Computed values

Within PBEsol ΔSCF on r²SCAN+rVV10 geometries, a surface Hf atom (bonded to 4 O, and to F of the adsorbate; 0.8 Å below the adsorbate-free surface's top heavy atom) beside reacted HF (split into F (on Hf) and H (on O)) on bare monoclinic HfO2(001) (coverage 0.95 per nm²) (remark: its lab check passed, but had no case like this; the surface is metastable, as it has a lower form; other products may be lower; less sure for a transition metal in a compound) is found to have a ΔEB(Hf 4f7/2) relative to the substrate line of 0.03 eV.